Simulation summary

Compound; Symmetry; Case; Functional; Remark; Highest zone-center phonon [cm-1]
B2 Br1 I5; No. 6; -; PET-OMat-S+D3(BJ) (machine-learned potential); without LO-TO splitting; 739
Cl1 La1 Li1 N1; No. 160; -; PET-OMAD-S+D3(BJ) (machine-learned potential); without LO-TO splitting; 567
Ca1 Ga2 Ni2 Sc1; No. 164; -; MACE-MPA-0 (machine-learned potential); without LO-TO splitting; 227
Pd5 Sn1; No. 12; -; HSE06 hybrid DFT; without LO-TO splitting; 213
Al3 Cu2 La1; No. 191; -; GGA-PBEsol; without LO-TO splitting; 416
GaCl2I; C2/m; at 1.5 GPa; HSE06+D3; without LO-TO splitting; 420
Br2 Cl1 In1 Sr1; No. 11; +2.4% (001) biaxial strain, out-of-plane dimension fixed; r2SCAN meta-GGA; without LO-TO splitting; 175
Al1 Cu1 Nb1 Ni1; No. 216; -; DFT-LDA; without LO-TO splitting; 296
Al3 B1 Ga1 P5; No. 160; -; SevenNet-l3i5 (machine-learned potential); without LO-TO splitting; 732
Cs2CuCl; Cmcm; -; r2SCAN meta-GGA; without LO-TO splitting; 212
Hg2 S3 Te3 Zn4; No. 156; -; GGA-PBEsol; without LO-TO splitting; 318
CsSrH2F; P4/mmm; at 1 GPa; DFT-LDA; without LO-TO splitting; 1208
MoSi2-type Au2Al; No. 139; (110) biaxial strain, ε = +3%; EAM (force field); without LO-TO splitting; 208
At3 Ba4 Cl1 H4; No. 107; -; r2SCAN meta-GGA; without LO-TO splitting; 918
Y2FeZnC; P4/mmm; +1.2% uniaxial strain along [110]; HSE06 hybrid DFT; without LO-TO splitting; 686
Fe1 Mn2 Ti3; No. 123; -; PET-OMat-S (machine-learned potential); without LO-TO splitting; 316